First-principles data

intermetallic MoRuAl4 (space group Cmmm, No. 65), In_Al (next to 9 Al, 2 Mo and 3 Ru), site fraction 1/24; RPBE (remark: doubtful: it includes the strain energy of another functional's geometry); energy of substitution: 1.36 eV
tungsten molybdenum telluride (WMoTe4) (space group P-3m1, No. 164), As_Te (site 3 of 4), site fraction 1/24; r²SCAN (remark: doubtful: it includes the strain energy of another functional's geometry); energy of substitution: 0.71 eV
iridium ditelluride (space group P-3m1, No. 164), Bi_Te, site fraction 1/18; PET-OMAD-S (machine-learned potential) (remark: doubtful: it includes the strain energy of another functional's geometry); energy of substitution: 0.56 eV
Sn4S5Se2Te (space group Cm, No. 8), As_Se, site fraction 1/4; PBE; energy of substitution: 1.34 eV
scandium aluminum nitride (Sc3Al2N5) (space group C2/m, No. 12), Y_Sc (site 2 of 2), site fraction 1/9; PBEsol; energy of substitution: 1.20 eV
intermetallic CoNiSn4 (space group P4/mmm, No. 123), Ag_Ni, site fraction 1/4; PBEsol; energy of substitution: 1.11 eV
In4Se3S (space group P3m1, No. 156), Zn_In (site 2 of 4), site fraction 1/16; PET-OMat-S+D3(BJ) (machine-learned potential); energy of substitution: 0.42 eV
wurtzite boron nitride, Si_N, site fraction 1/18; PBEsol; energy of substitution: 11.09 eV
barium zinc antimonide (Ba2ZnSb2) (space group C2/c, No. 15), Au_Zn, site fraction 1/6; PBEsol; energy of substitution: 0.22 eV
TaSbO5 (space group Pm), N substituting for O (next to 2 Sb), 1 in 20; PBEsol; energy of substitution: 4.55 eV
calcium cadmium oxide (Ca3CdO4) (space group Cmmm, No. 65), P_O (next to 5 Ca and 1 Cd), site fraction 1/16; PBE (remark: doubtful: it includes the strain energy of another functional's geometry); energy of substitution: 6.52 eV
B2 RuAl (space group Pm-3m), Si substituting for Al, 1 in 16; r²SCAN; energy of substitution: -0.35 eV